DFT results

| compound | symmetry | method | result |
|---|---|---|---|
| monoclinic Sb₂Se₃ | C2/m, monoclinic | r²SCAN+rVV10 | elastic stiffness C11 42.6 GPa; elastic stiffness C12 10.2 GPa; elastic stiffness C13 16.1 GPa; elastic stiffness C22 87.0 GPa; elastic stiffness C23 23.9 GPa; elastic stiffness C33 41.9 GPa |
| trigonal HfZrBiAs | P3̄m1, trigonal | r2SCAN | interband ε_2 averaged over 800–2500 nm 34 |
| tetragonal YC2 | I4/mmm | r2SCAN | Im ε_inter at ħω = 3 eV 0.11; Im ε_inter at ħω = 5 eV 2.5 |
| monoclinic Au₇Zn₃ | C2/m, monoclinic | r2SCAN | absorption cross section per particle volume (C_abs/V) for a small sphere immersed in water, 400 to 700 nm 24 μm²/μm³; absorption cross section per particle volume (C_abs/V) for a small sphere immersed in water, 700 to 1350 nm 1.5 μm²/μm³ |
| Ag4Au4Sn | I4/mmm | r2SCAN | Ag 4d partial density of states at the Fermi level per eV per Ag atom 0.047; Au 5d partial density of states at the Fermi level per eV per Au atom 0.076; Sn 5s partial density of states at the Fermi level per eV per Sn atom 0.099; Sn 5p partial density of states at the Fermi level per eV per Sn atom 0.56 |
| hexagonal Ni₂InAl | P6₃/mmc, hexagonal | r2SCAN | Im ε_inter at ħω = 3 eV 10; Im ε_inter at ħω = 5 eV 9.7 |
| monoclinic AgIn | P2₁/m, monoclinic | r2SCAN | cell volume per atom 21 A^3/atom |
| triclinic WNi₈Ir₂ | P1̄, triclinic | r2SCAN | average Bader volume of W 13.4 Å3; average Bader volume of Ni 10.4 Å3; average Bader volume of Ir 15.5 Å3 |
| orthorhombic Sc₆NiAg₂ | Amm2, orthorhombic | r2SCAN | mean Bader effective charge Q_B of Sc 1.21 e; mean Bader effective charge Q_B of Ni -2.89 e; mean Bader effective charge Q_B of Ag -2.19 e |
| tetragonal Rh₂CoSb | - | r2SCAN | CIELAB lightness L* 79; CIE 1976 a* coordinate -2; CIE 1976 b* coordinate 0.00; C*_ab 2 |
| Au4InSnSb2 | I4/mmm | r2SCAN | incompressibility 84 GPa |
| tetragonal Pd₂Be | I4/mmm, tetragonal | r2SCAN | cell volume per atom 12 A^3/atom |
| monoclinic Ga₃Al₇ | C2/m, monoclinic | r2SCAN | mean Bader effective charge Q_B of Ga -0.77 e; mean Bader effective charge Q_B of Al 0.33 e |
| monoclinic LiTl₂TbCl₆ | P2₁/c, monoclinic | r²SCAN+rVV10 | electron effective mass at 16° from the c axis 0.53 m_e; effective electron mass at 16° to the a* axis 0.82 m_e; electron effective mass along the b axis 0.83 m_e |
| tetragonal GdBi₂O₄Br | P4/mmm, tetragonal | r2SCAN | antiferromagnetic-to-paramagnetic transition temperature 0.50 K; T_MF 1.8 K; T_CW -3.7 K; spin-wave bandwidth 0.14 meV; spin-wave velocity along the fastest direction 0.049 km/s |
| tetragonal Fr₂NbI₂Br₄ | I4/mmm, tetragonal | r²SCAN+rVV10 | V_zz(Fr) -5.31 ×10²¹ V/m²; Fr-site field-gradient asymmetry parameter 0.82; V_zz(Nb) 10.4 ×10²¹ V/m²; Nb-site field-gradient asymmetry parameter 0.23; magnitude of C_Q(Nb) 80.8 MHz; highest NQR transition frequency for Nb 13.4 MHz |